DFT results

According to SCAN+rVV10, neutral antisite Rh on the Au sublattice in Mg2RhAu4 (space group I4/mmm) (pure-element reservoirs, 28-atom supercell) (remark: doubtful: it includes the strain energy of another functional's geometry) has a defect formation energy of 1.13 eV. According to r²SCAN, Sb substituting for Te (3-fold site) in LaMnOTe2 (space group C2/m) (1 in 12) (remark: not the ground state; doubtful: the average over energy may be far from the value at the Fermi level itself, and can even change the other way) has a spin polarisation near the Fermi level of 66.24 %. According to PBEsol, the Sc2HfPd3Ge3 (110) surface (space group Amm2) (7.3 Å thin film) has a work function of 4.07 eV. According to PBEsol, the BaLa5Sb6 (010) surface (space group C2/m) (6.9 Å thin film) has a surface energy of 1.06 J/m2.